Computed values

1. Ge$_{3}$HfF$_{10}$ (Pmmm): DFT-PBE direction-averaged hole mass m$_{h}$ (harmonic mean) 1.849 mₑ
2. alpha-SnO (P4/nmm): DFT (LDA) (remark: without LO-TO splitting) maximum zone-center phonon frequency (no LO-TO splitting) 469 cm⁻¹
3. Sr$_{2}$OBr$_{2}$ (Cmmm): DFT-PBE (remark: doubtful) direction-averaged hole mass m$_{h}$ (harmonic mean) 1.496 mₑ
4. NbWS4 (P-6m2): optB88-vdW E$_{f}$ -1.18 eV atom⁻¹
5. LiAgMn$_{2}$O$_{4}$ (P2/m), FM ordering: DFT-PBE total magnetic moment per atom 0.99 μ_B/atom
6. Li$_{3}$MnB$_{2}$O$_{6}$ (P2$_{1}$/c): DFT-r2SCAN total magnetic moment per atom 0.00 μ_B/atom
7. Nb$_{4}$AlN$_{5}$ (C2/m), biaxial ε$_{∥}$ = -1%, (100) plane: DFT-r2SCAN volume per atom 10.3 Å3/atom
8. In2PAs (C2): DFT-PBE E$_{f}$ -0.24 eV atom⁻¹